DFT results

When Cu₁₀Sn₅Te₁₃I₂ (space group P1) (far pair) is calculated with HSE12s (remark: doubtful: the average over energy may be far from the value at the Fermi level itself, and can even change the other way), the electronic density of states near the Fermi level (within about 0.4 eV) is 0.208 states/eV per atom. We ran HSE06 on iron-site antimony (Sb_Fe) in βII-lithium iron silicate (1 in 4) (remark: doubtful: the cell's symmetry or starting geometry may have kept it from a lower structure) and found that its calculated E_LUMO − E_HOMO is 0.000 eV.